compound & functional & remark & barrier height from the adsorbed reactant to the transition state [eV] \\
\hline
the reaction CH2C(CH2)N* → CH2CN* + CH2* on Si-terminated CoSi2(111) & optB88-vdW//rev-vdW-DF2 & the same calculation in rev-vdW-DF2 missed its lab check & 1.82 \\